Simulation summary

formula  symmetry  theory  remark  energy of mixing from NiCu2Sn4 and NiCu2Sb4 in the R-3m structure [meV/atom]
Sn₂Cu₂NiSb₂  Cm  SOGGA11  doubtful: it includes the strain energy of another functional's geometry  16.11